Fe3 Pd1 Pt2, film with its surfaces parallel to the (101) planes, ~10 Å thick ({301} of the parent tetragonal lattice), outermost Pt replaced by Co by GGA-PBEsol -> magnetic moment per atom 1.77 μB/atom
Na₂WO₄ (sodium tungstate) in R-3 by GGA-PBEsol -> static k value 4.3; vs observed: Na2WO4 (Fd-3m): static permittivity = 5.7 (ceramic, microwave frequency, cold sintered, optimized sintering and heat treatment)
2H-ScCuO₂, substitutional Nb on the Sc site, substitution level 1/8 by GGA-PBEsol -> cell spin magnetic moment 2 Bohr magnetons, largest local magnetic moment (spin contribution) 0.888 Bohr magnetons
Ni1 Ta1 V2 in Ama2 by HSE12s -> theoretical bandgap energy 0.00 eV
YZrGe, (100) film, about 8 Å thick (on the ordered crystal's own axes) by HSE06 -> theoretical bandgap energy 0.00 eV
Ca2Pt4ZnSn3 in C222 by GGA-PBEsol -> lattice constant a 5.927 Å, lattice parameter b 6.117 Å, c-axis lattice parameter 11.45 Å
Ag2 Cu3(100) slab in P4/nmm, 11.5 Å thick film by GGA-PBEsol (remark: doubtful) -> electronic DOS in a window of about ±0.2 eV centered on the Fermi energy 0.277 states/eV per atom
SrCo3Rh2P2 in Cm by HSE06 -> average volume per atom 14.3 A^3/atom